Compound & Space group & Case & Functional & Remark & top zone-centre optical mode [1/cm] \\
\hline
C$_{10}$H$_{8}$ & P2$_{1}$/c & at p = 1.5 GPa & r2SCAN+D3(BJ) & without LO-TO splitting & 3211 \\
Cu2In2SnSb & R3m & - & HSE06 & without LO-TO splitting & 156 \\
BrCl$_{3}$Fr$_{3}$Rb & Amm2 & - & PET-MAD-S 1.6 (machine-learned potential) & without LO-TO splitting & 100 \\
CdMoTa$_{2}$ & P4/mmm & - & PET-MAD-S 1.6 (machine-learned potential) & without LO-TO splitting & 203 \\
Hg$_{3}$Se$_{3}$TeZn & Pmm2 & - & MACE-MPA-0 (machine-learned potential) & without LO-TO splitting & 179 \\
C$_{2}$H$_{6}$Hg$_{2}$O$_{6}$S$_{2}$ & C2/c & at p = 3 GPa & MACE-MPA-0+D3(BJ) (machine-learned potential) & without LO-TO splitting & 3112 \\
MoNi3Ag4 & R3m & - & EAM (force field) & without LO-TO splitting & 258 \\
Hf$_{5}$Se$_{4}$ & I4/m & - & SevenNet-0 (machine-learned potential) & without LO-TO splitting & 180 \\
InSbTe$_{2}$ & C2/m & - & SOGGA & without LO-TO splitting & 166 \\
C2H5Cl & P21/c & - & HSE06+D3(BJ) & without LO-TO splitting & 3186 \\
In$_{3}$Pt$_{4}$Y$_{2}$Zn & P-4m2 & - & SevenNet-0 (machine-learned potential) & without LO-TO splitting & 217 \\
CH$_{7}$Ga$_{3}$O & P-1 & - & r2SCAN+D3(BJ) & without LO-TO splitting & 2184 \\